Ni5AuIn9 (P31m)
functional: PBEsol
theoretical bandgap energy: 0.00 eV